Simulation summary

compound	space group	theory	formation energy [eV/atom]	experiment
WTe2	No. 187	optB86b-vdW	-0.02	WTe2 (Pmn21): formation enthalpy = -38 kJ/mol (single crystal, 298.15 K, fluorine combustion calorimetry)